DFT results

Calculations on a Zn atom (bonded to 4 O; 3.50 Å from the defect) at interstitial H (charge -1; as H on metal; nearest metals Ga at 1.7 Å, Zn at 1.7 Å, Ga at 3.0 Å, In at 3.3 Å and Ga at 3.4 Å) in a-InGaZnO$_4$ with r2SCAN meta-GGA (remark: not checked against measurements; a learned potential made the glass; the structure isn't a minimum in HSE06; usually not the lowest form at this charge; without the cell's charged background, about 0.2 eV higher per unit of positive charge; with the core hole its sign may differ) yield a Zn 1s binding energy shift without final-state effects, relative to the Zn average in the defect-free film of -0.01 eV and a Zn 1s BE shift (initial state only, same atom, defective minus pristine) of 0.10 eV.